DFT results

| crystal | system | functional | remark | energy of the reversed state relative to the start, with the dopants left in place [meV per formula unit] | spontaneous polarization (half the charge switched along c) [μC/cm²] |
|---|---|---|---|---|---|
| Sr- and W-codoped o-HfO2 (Pca2₁), Sr at 6.25% and W at 6.25% of the cation sublattice | at zero stress, one Hf28Sr2W2O64 SQS realization, spatially uniform switching, roles of polar and spacer layers exchanged | r2SCAN+rVV10 | not checked against measurements | -6.9 | 52.8 |
| polar orthorhombic (Pca21) HfO2 with Be on 3.12% of the cation sites and compensating vacancies on 1.56% of the O sites | (111) film at 0% biaxial strain, one quasi-random Hf31BeO63 cell, uniform polarization reversal with the polar and spacer layers swapping roles | PBEsol | not checked against measurements | -3.5 | 48.0 |